[DFT-r2SCAN] CaGeNi(100) slab [P4/nmm, No. 129], outermost layer a half layer of CaGeNi, subsurface CaGeNi: outward displacement of the outermost Ca atoms relative to the slab centre = 0.22 Å, outward displacement of the outermost Ni atoms relative to the slab centre = -0.25 Å, outward displacement of the outermost Ge atoms relative to the slab centre = 0.12 Å
[DFT-r2SCAN] nickel germanide (NiGe) [P63/mmc, No. 194], (0001) facet, outermost layer a half layer of Ge, subsurface Ni: outward displacement of the outermost Ge atoms relative to the slab centre = -0.30 Å
[r2SCAN with HSE06 band edges] Al2GaN3 [Cc, No. 9], Ga vacancy: charge-state transition level (-2/-3) referenced to the VBM = 3.30 eV, charge-state transition level (-2/-3) under the CBM = 1.26 eV
[DFT-r2SCAN] Eu8In3(001) slab [P-1, No. 2], outermost layer a half layer of Eu, subsurface Eu and, on the other side, outermost layer a half layer of Eu, subsurface 3 Eu: mean specific surface energy = 0.61 J/m², isotropic part of the mean tensile surface stress = 0.5 N/m
[DFT-HSE06] HZO (HfZrO4) [Pc, No. 7], Sc atom occupying a Hf lattice site adjacent to an Al atom occupying a Zr lattice site, an ordered alloy (remark: the host may rearrange around Al_Zr–Sc_Hf(0); Al_Zr–Sc_Hf can rearrange into a lower defect): magnetic moment (q = 0) = 0 μB
[DFT-HSE06] B2CsNbO6(110) slab [Pmn21, No. 31], outermost layer a half layer of O, subsurface B, a half layer of O and O, from the bulk band edges: IP = 6.84 eV
[r2SCAN with HSE06 band edges] AlCu2InSe4 [I-42m, No. 121], Sn atom occupying an In lattice site: ZPL energy for hole capture by the 0 charge state = 0.82 eV, structural relaxation energy after a defect of charge 0 captures a hole = 0.26 eV, average phonon energy for hole capture in charge state 0 = 22 meV, lower bound on the HR factor for hole capture at charge 0 = 12.1, classical hole capture barrier from the configuration coordinate diagram (initial charge 0) = 0.30 eV, peak emission energy Eem for hole capture at charge 0 (if radiative) = 0.56 eV
[DFT-HSE06] ZB gallium arsenide, N atom occupying an As lattice site adjacent to an In atom occupying a Ga lattice site: pair binding energy for Fermi level at the valence band maximum (positive if bound) = 0.27 eV, pair binding energy for Fermi level in the middle of the gap (positive if bound) = 0.27 eV, pair binding energy for Fermi level at the conduction band minimum (positive if bound) = 0.27 eV, pair binding energy for neutral pair from neutral constituents (positive if bound) = 0.27 eV
[r2SCAN+rVV10] In0.875Co0.125Sb [F-43m, No. 216], statistically disordered mixed crystal: mean abs. μ_spin in Co spheres = 1.98 μB
[r2SCAN+rVV10] BiSe6Sn3 [P21/m, No. 11]: exfoliation energy per unit area = 21.1 meV/Å^2, per-atom exfoliation energy = 57 meV per atom, exfoliation energy of the unrelaxed monolayer = 25.7 meV/Å^2, monolayer DOS at EF = 0.13 per eV per atom, monolayer work function = 4.61 eV
[DD-RSH-CAM] rhombohedral BTO, La atom occupying a Ti lattice site (remark: further charges may be stable): charge-state transition level (0/-1) referenced to the VBM = 1.32 eV, charge-state transition level (0/-1) under the CBM = 3.91 eV
[r2SCAN with HSE06 band edges] Ag2BGaO4 [I-4, No. 82], Co atom occupying a Ga lattice site (remark: further charges may be stable): zero-phonon line energy E_ZPL for capture of an electron by the defect with charge +1 = 1.13 eV, lattice relaxation energy for electron capture by the +1 charge state = 0.39 eV, mean energy of the phonons coupled to electron capture by a center of charge +1 = 86 meV, lower-bound estimate of the Huang–Rhys parameter S for electron trapping in charge state +1 = 4.5, classical energy barrier to non-radiative electron capture by the defect in charge state +1 = 0.36 eV, peak emission energy Eem for electron capture at charge +1 (if radiative) = 0.75 eV
[r2SCAN+U] CaV0.125Sn0.875O3 [Pnma, No. 62], statistically disordered mixed crystal: formation energy = -2.62 eV/atom
[r2SCAN with HSE06 band edges] YAB (YAB), Si atom occupying an Al lattice site: ZPL energy for hole capture by the 0 charge state = 6.26 eV, structural relaxation energy after a defect of charge 0 captures a hole = 2.34 eV, average phonon energy for hole capture in charge state 0 = 89 meV, lower bound on the HR factor for hole capture at charge 0 = 26.3, classical hole capture barrier from the configuration coordinate diagram (initial charge 0) = 1.64 eV, peak emission energy Eem for hole capture at charge 0 (if radiative) = 3.92 eV
[DFT-HSE06] magnesium dimolybdate (MgMo2O7) [P21/c, No. 14], (001) facet, outermost layer O, subsurface O and MgO2, from the bulk band edges: conduction band minimum below the vacuum level = 3.48 eV
[r2SCAN+rVV10] Sr2PdSb2 [C2/m], (001) surface, ending in Sr over Sb: E_vac − EF = 3.45 eV
[r2SCAN with HSE06 band edges] AgAlCd2S4 [I-42m, No. 121], Al vacancy (remark: further charges may be stable): number of unpaired electrons per defect of charge +3 = 0.00, number of unpaired electrons per defect of charge +2 = 1, number of unpaired electrons per defect of charge +1 = 0.00, number of unpaired electrons per defect of charge 0 = 1, number of unpaired electrons per defect of charge -1 = 0.00, number of unpaired electrons per defect of charge -2 = 1
[r2SCAN with HSE06 band edges] yttrium platinum antimonide (YPtSb) [F-43m, No. 216], Se atom occupying a Sb lattice site (remark: further charges may be stable): charge-state transition level (+1/0) referenced to the VBM = 0.79 eV, charge-state transition level (+1/0) under the CBM = 0.00 eV
[DFT-r2SCAN] P3Ti4(100) slab [I-43d, No. 220], outermost layer P, subsurface 2 Ti: E_vac − EF = 4.40 eV
[DFT-r2SCAN] anti-K2NiF4-type Ca4OP2(103) slab, outermost layer a half layer of Ca, subsurface P: lowest empty surface level below the bottom of the conduction band = 0.57 eV, azimuthally averaged tensile surface stress = -0.1 N/m
[r2SCAN+U] NiO6Sr4(10-11) slab [R-3c, No. 167], outermost layer a half layer of Ni, subsurface O: energy of filled surface states above the top of the valence band = 0.25 eV, lowest empty surface level below the bottom of the conduction band = 1.39 eV, azimuthally averaged tensile surface stress = 0.0 N/m
[r2SCAN with HSE06 band edges] chalcopyrite cadmium germanium phosphide [I-42d, No. 122], Sb atom occupying a Ge lattice site, in the growth that favours it most: ΔEf(q = +1) with the Fermi energy at the VBM = 0.32 eV, ΔEf(q = 0) with the Fermi energy at the VBM = 1.71 eV, ΔEf(q = -1) with the Fermi energy at the VBM = 3.23 eV
[DFT-r2SCAN] PdSi3Y2(100) slab [Fmmm, No. 69], outermost layer a half layer of Y, subsurface PdSi3: azimuthally averaged tensile surface stress = -0.3 N/m
[r2SCAN+rVV10] C12H12Br2N2Zn(01-2) slab [P-1, No. 2], outermost layer Br, subsurface H, from the bulk band edges: IP = 6.66 eV
[DFT-r2SCAN] Hf6N5(001) slab [C2/m, No. 12], outermost layer 3 Hf, subsurface 3 N: E_vac − EF = 4.62 eV
[DFT-r2SCAN] Al8Mn4Pr(100) slab [I4/mmm, No. 139], outermost layer PrAl4, subsurface Al: E_vac − EF = 4.04 eV
[DFT-HSE06] AgCuIn2Te2Se2 [C2], (20-1) surface, ending in CuInTe2 over Se, from the bulk band edges: IP = 5.49 eV
[DFT-r2SCAN] AlO8Sr4Ta(111) slab [Cmmm, No. 65], outermost layer a half layer of O, subsurface 2 Sr: calculated surface gap = 3.28 eV
[DD-RSH-CAM] alpha-aluminium fluoride [R-3c, No. 167], O atom occupying a F lattice site: full width at half maximum of the emission band at room temperature for hole capture at charge -1 = 1.03 eV
[DFT-r2SCAN] TmMn12 [I-4m2], dilute Cu solute (remark: it replaces Mn; with a chemical potential of 0.0 eV for the replaced atom): impurity solution energy relative to its pure element = -0.22 eV
[r2SCAN+U] YV0.625Al0.375O3 [Pnma, No. 62], statistically disordered mixed crystal: mean abs. μ_spin in V spheres = 1.50 μB
[r2SCAN with HSE06 band edges] AgGaMg2S4 [I-42m, No. 121], antisite Mg on the Ag sublattice, in the growth that favours it most (remark: further charges may be stable): ΔEf(q = +1) with the Fermi energy at the VBM = -1.40 eV, ΔEf(q = -1) with the Fermi energy at the VBM = 5.38 eV